First-principles data

We ran r²SCAN+rVV10 with HSE06 band edges on an orthorhombic CaNb₂O₄ (010)/rhombohedral MnTiO₃ (011̄2) junction and found that its VBO (film relative to the substrate) is 2.74 eV and its CBO (film relative to the substrate) is 1.48 eV.
When the AlAs/In₀.₁₂₅Al₀.₈₇₅P interface on a (110) GaAs substrate is calculated with HSE06 + spin-orbit coupling, the CBO (second layer relative to the first layer) is -0.189 eV, the VBO (first layer relative to the second layer) is 0.309 eV, the calculated energy gap of the first layer is 1.969 eV and the calculated energy gap of the second layer is 2.090 eV.
When the CdSe (0001̄)/Ta interface is calculated with r²SCAN, the interface energy is 0.07 J m-2.
We ran HSE06 + spin-orbit coupling on AlAs0.9375P0.0625/Ge on GaAs(110) and found that its VBO (first layer relative to the second layer) is -1.294 eV, its calculated energy gap of the first layer is 1.986 eV and its calculated energy gap of the second layer is 0.711 eV.
When the a-Ti₀.₈Ga₀.₂O₁.₉/4H-SiC heterojunction is calculated with r²SCAN with hybrid band edges (remark: a learned potential made the glass), the valence band offset (VBO, barrier for holes) is 1.935 eV.
When the rutile RuO₂ (100)/fluorite-type NiSi₂ (110) interface is calculated with r²SCAN+rVV10, the work of separation per unit area is 2.92 J m-2, the minimum distance across the interface d_min is 1.64 Å and the ΔΦ (film relative to the substrate) is 1.08 eV.
We ran r²SCAN+rVV10 on the monoclinic Cu₂SiS₃ (010)/SiO₂ (100) [I4̄2d] interface and found that its minimum distance across the interface d_min is 1.62 Å.
When Pm-3m ScAl3(100) on Fm-3m Mg2Sn(111) is calculated with r²SCAN+rVV10 (remark: this method failed a lab check: work of separation), the work of separation per unit area is 1.30 J m-2.
When the Ag (111)/GaPO₄ (011̄2) (berlinite structure) interface is calculated with r²SCAN+rVV10, the separation between the metal and substrate slabs is 1.99 Å.
When a ZrSeS/antimonene heterobilayer is calculated with r²SCAN+rVV10 (remark: unreliable, as it has next to no gap), the interlayer adhesion energy is 12.95 meV Å⁻², the separation between the two sheets is 3.474 Å and the interface dipole barrier is 0.222 eV.
When crystalline Ni3Ru on amorphous Al2O3 is calculated with r²SCAN (remark: a learned potential made the glass; this method failed its lab check), the effective gate work function φ_m,eff is 4.853 eV.
We ran r²SCAN+rVV10 on the W (110)/Sc₂O₃ (110) (bixbyite structure) interface (remark: this method failed a lab check: a work of adhesion's change between two substrates) and found that its interface separation energy is 1.75 J m-2, its adhesion energy W_ad (capped at twice the metal's surface energy) is 1.75 J m-2 and its wetting angle θ is 124 deg.
We ran r²SCAN+rVV10 with HSE06 band edges on Immm Ti3B4(001) on R3m InSe(0001) (remark: this method failed a lab check: a barrier's change between two metals on one substrate) and found that its n-type SBH is 0.67 eV and its p-type SBH is 0.45 eV.
When amorphous Al0.9Si0.1O1.13N0.28 on GaN is calculated with dielectric-dependent PBE0 (remark: a learned potential made the glass), the calculated forbidden gap width of the dielectric is 6.080 eV.
When the ZnO (101̄0)/Ti₅Si₃ interface is calculated with r²SCAN with HSE06 band edges (remark: this method failed its lab check), the n-type SBH is -0.18 eV and the p-type SBH is 2.68 eV.
We ran r²SCAN on the crystalline NbYN₂/a-Al₂O₃ interface, with 7 interfacial O atoms per nm² (remark: a learned potential made the glass) and found that its vacuum work function of the electrode cleaved from the insulator is 3.819 eV.
We ran r²SCAN on IrTe2 on AlN(0001) and found that its interface energy is 2.06 J m-2.
We ran r²SCAN on the N-terminated diamond (100)/MoNi₃ interface and found that its interface energy is 3.46 J m-2.
When P6422 TaSi2(0001) on P-3m1 HfS2(0001) is calculated with r²SCAN+rVV10 with HSE06 band edges (remark: this method failed a lab check: a barrier's change between two metals on one substrate), the n-type SBH is 0.24 eV and the p-type SBH is 1.61 eV.
When Mo0.75W0.25Te2 on GaS is calculated with r²SCAN+rVV10 with HSE06 band edges (remark: this method failed a lab check: barrier for holes), the VBO (bottom layer relative to the top layer) is -1.845 eV.
We ran r²SCAN+rVV10 with HSE06 band edges on a monoclinic Ga₂O₃ (100)/tetragonal InGaP₂ (100) [zincblende (110)] junction and found that its VBO (film relative to the substrate) is -2.47 eV and its CBO (film relative to the substrate) is -0.08 eV.
When the triclinic HfZrO₄ (001)/bcc Mo (100) interface is calculated with r²SCAN+rVV10 (remark: an idealized interface; this method failed its lab check), the static (relaxed-ion) inverse interfacial capacitance is -0.8 m²/F and the additional equivalent oxide thickness (EOT) including ionic relaxation is -0.3 Å.
When crystalline TaTiN2 on amorphous HfSiO4 with 4.5 O/nm² between them is calculated with r²SCAN (remark: a learned potential made the glass; this method failed its lab check), the effective gate work function φ_m,eff is 5.159 eV.
We ran r²SCAN with HSE06 band edges on the InGaAs₂ (001)/ZrNi₂Ga interface (remark: this method failed its lab check) and found that its n-type SBH is -0.21 eV and its p-type SBH is 0.72 eV.